Computed values

With MACE-MPA-0 (machine-learned potential), we obtain for CuAgAsO4 in I-4 a wavenumber of the lowest-lying optical phonon at the Brillouin zone centre (negative if imaginary) of 37.06 cm-1.

With r²SCAN, we obtain for BaSrAl2Ga2O8 in P-3 a formation energy per atom of -2.9 eV atom⁻¹.